First-principles data

With LAK on r2SCAN geometries, we obtain for an In atom (bonded to 5 O at 2.04 to 2.22 Å) in amorphous oxide of In and Ga in the atomic ratio 2:1 (undefected host, quenched structure no. 1) (remark: such values missed their lab check, which had only other elements; a learned potential made the glass) a quadrupole coupling C_Q of ¹¹⁵In of 116 MHz. With HSE06 on r2SCAN geometries, we obtain for an In atom (neighbours O at 2.12, 2.14, 2.15 and 2.15 Å; H at 1.81 Å; nearest metal In at 3.17 Å; 1.81 Å from the defect) at interstitial H (charge -1; as H on metal; nearest metals In at 1.8 Å, In at 2.0 Å, In at 2.4 Å, In at 3.2 Å and In at 3.6 Å) in amorphous multicomponent oxide with In, Ga and Zn cations in a mole ratio of 4:1:1 (remark: such values missed their lab check, which had only other elements; a learned potential made the glass; the structure isn't a minimum in HSE06; usually not the lowest form at this charge; includes a lasting rearrangement of the glass; the sign means little, as η is near 1) a quadrupole coupling C_Q of ¹¹⁵In of 272 MHz and a field-gradient asymmetry η of 0.98. Calculations on an In atom (bonded to 5 O and 1 H; to 6 O without the defect; 2.33 Å from the defect) at an O vacancy holding two H (charge +2; as one H on metal and a hydroxyl; the missing O was bonded to 4 In; nearest metals In at 1.9 Å, In at 2.2 Å, In at 2.3 Å, In at 2.3 Å and Zn at 3.5 Å) in amorphous oxide of In and Zn in the atomic ratio 1:1 with r2SCAN meta-GGA (remark: such values missed their lab check, which had only other elements; a learned potential made the glass; the sign means little, as η is near 1) yield a quadrupole coupling C_Q of ¹¹⁵In of 133 MHz and a field-gradient asymmetry η of 0.96. With HSE06 on r2SCAN geometries, we obtain for an In atom (bonded to 5 O; 3.54 Å from the defect) at an O vacancy holding two H (charge 0; as two H on metals; the missing O was bonded to 4 In; nearest metals In at 1.9 Å, In at 2.4 Å, In at 2.6 Å, In at 3.5 Å and In at 3.6 Å) in amorphous In-Ga-Zn oxide (In:Ga:Zn = 2:1:1) (remark: such values missed their lab check, which had only other elements; a learned potential made the glass; includes a lasting rearrangement of the glass) a quadrupole coupling C_Q of ¹¹⁵In of -257 MHz. With LAK on r2SCAN geometries, we obtain for an In atom (bonded to 6 O at 2.06 to 2.60 Å) in amorphous oxide of In and Zn in the atomic ratio 1:2 (undefected host, quenched structure no. 1) (remark: such values missed their lab check, which had only other elements; a learned potential made the glass) a quadrupole coupling C_Q of ¹¹⁵In of -300 MHz. Calculations on an In atom (bonded to 6 O at 2.14 to 2.28 Å) in amorphous oxide of In and Ga in the atomic ratio 3:1 (undefected host, quenched structure no. 3) with r2SCAN with semicore states (remark: such values missed their lab check, which had only other elements; a learned potential made the glass) yield a quadrupole coupling C_Q of ¹¹⁵In of 224 MHz. With r2SCAN meta-GGA, we obtain for an In atom (with a share of the trapped electrons; neighbours O at 2.14, 2.18 and 2.22 Å; nearest metal In at 3.05 Å; 4.12 Å from the defect) at interstitial H (charge -1; as a hydroxyl; nearest metals Ga at 2.4 Å, Ga at 2.5 Å, Zn at 2.5 Å, Zn at 2.7 Å and In at 2.9 Å) in amorphous InGaZnO4 of low density (5.53 g/cm³) (remark: such values missed their lab check, which had only other elements; a learned potential made the glass; metals trap two of the electrons, and in HSE06 such forms are almost never as stable as charge +1; includes a lasting rearrangement of the glass) a quadrupole coupling C_Q of ¹¹⁵In of -180 MHz and a field-gradient asymmetry η of 0.57. Calculations on an In atom (bonded to 6 O; 3.86 Å from the defect) at interstitial H (charge -1; as H on metal; nearest metals Zn at 1.6 Å, In at 2.1 Å, In at 3.1 Å, In at 3.6 Å and Zn at 3.6 Å) in amorphous oxide of In and Zn in the atomic ratio 2:1 with r2SCAN meta-GGA (remark: such values missed their lab check, which had only other elements; a learned potential made the glass; usually not the lowest form at this charge) yield a quadrupole coupling C_Q of ¹¹⁵In of -268 MHz and a field-gradient asymmetry η of 0.26. With r2SCAN with semicore states, we obtain for an In atom (bonded to 5 O at 2.06 to 2.34 Å) in amorphous-phase In<sub>2</sub>O<sub>3</sub> (undefected host, quenched structure no. 4) (remark: such values missed their lab check, which had only other elements; a learned potential made the glass) a quadrupole coupling C_Q of ¹¹⁵In of -211 MHz. With r2SCAN meta-GGA, we obtain for an In atom (bonded to 5 O; 3.37 Å from the defect) at an O vacancy (charge +2; the missing O was bonded to 4 In; nearest metals In at 2.3 Å, In at 2.4 Å, In at 2.4 Å, In at 2.8 Å and In at 3.4 Å) in amorphous In-Ga-Zn oxide (In:Ga:Zn = 10:1:1) (remark: such values missed their lab check, which had only other elements; a learned potential made the glass; the sign means little, as η is near 1) a quadrupole coupling C_Q of ¹¹⁵In of 152 MHz and a field-gradient asymmetry η of 0.97. With LAK on r2SCAN geometries, we obtain for an In atom (bonded to 4 O; to 5 O without the defect; 3.93 Å from the defect) at interstitial H (charge -1; as H on metal; nearest metals Zn at 1.7 Å, In at 2.0 Å, Zn at 2.4 Å, Ga at 3.2 Å and In at 3.2 Å) in amorphous multicomponent oxide with In, Ga and Zn cations in a mole ratio of 4:2:3 (remark: such values missed their lab check, which had only other elements; a learned potential made the glass; usually not the lowest form at this charge) a quadrupole coupling C_Q of ¹¹⁵In of 205 MHz. With HSE06 on r2SCAN geometries, we obtain for an In atom (neighbours O at 2.07, 2.08, 2.25 and 2.26 Å; H at 1.71 Å; nearest metal Zn at 2.96 Å; 1.71 Å from the defect) at an O vacancy holding two H (charge 0; as two H on metals; the missing O was bonded to 2 In and 2 Zn; nearest metals Zn at 2.1 Å, Zn at 2.2 Å, In at 2.2 Å, In at 2.5 Å and Zn at 3.5 Å) in amorphous multicomponent oxide with In, Ga and Zn cations in a mole ratio of 1:1:2 (remark: such values missed their lab check, which had only other elements; a learned potential made the glass; the sign means little, as η is near 1) a quadrupole coupling C_Q of ¹¹⁵In of 291 MHz and a field-gradient asymmetry η of 0.97. With LAK on r2SCAN geometries, we obtain for an In atom (bonded to 4 O and 1 H; to 5 O without the defect; 1.89 Å from the defect) at an O vacancy holding one H (charge -1; as H on metal; the missing O was bonded to 3 In and 1 Ga; nearest metals Ga at 1.6 Å, In at 2.2 Å, In at 2.4 Å, In at 2.5 Å and Ga at 3.4 Å) in amorphous multicomponent oxide with In, Ga and Zn cations in a mole ratio of 2:1:2 (remark: such values missed their lab check, which had only other elements; a learned potential made the glass; the structure isn't a minimum in HSE06; it may ionize in a larger cell; metals trap two of the electrons, and in HSE06 such forms are almost never as stable as charge +1) a quadrupole coupling C_Q of ¹¹⁵In of 184 MHz. Calculations on an In atom (bonded to 5 O; 2.74 Å from the defect) at interstitial H (charge -1; as H on metal; nearest metals Ga at 1.6 Å, In at 2.7 Å, Zn at 2.8 Å, In at 3.1 Å and Ga at 3.5 Å) in amorphous multicomponent oxide with In, Ga and Zn cations in a mole ratio of 2:2:1 with r2SCAN meta-GGA (remark: such values missed their lab check, which had only other elements; a learned potential made the glass; usually not the lowest form at this charge; includes a lasting rearrangement of the glass) yield a quadrupole coupling C_Q of ¹¹⁵In of 215 MHz and a field-gradient asymmetry η of 0.68. Calculations on an In atom (bonded to 6 O at 2.01 to 2.55 Å) in amorphous oxide of In and Ga in the atomic ratio 1:2 (undefected host, quenched structure no. 1) with r2SCAN with semicore states (remark: such values missed their lab check, which had only other elements; a learned potential made the glass) yield a quadrupole coupling C_Q of ¹¹⁵In of -265 MHz. Calculations on an In atom (neighbours O at 2.07, 2.08, 2.13, 2.20, 2.30 and 2.57 Å; nearest metal Ga at 3.34 Å; 2.49 Å from the defect) at interstitial H (charge +1; as a hydroxyl; nearest metals Zn at 2.4 Å, In at 2.5 Å, In at 2.7 Å, Ga at 3.0 Å and In at 3.0 Å) in amorphous multicomponent oxide with In, Ga and Zn cations in a mole ratio of 3:1:2 with HSE06 on r2SCAN geometries (remark: such values missed their lab check, which had only other elements; a learned potential made the glass) yield a quadrupole coupling C_Q of ¹¹⁵In of -298 MHz and a field-gradient asymmetry η of 0.84.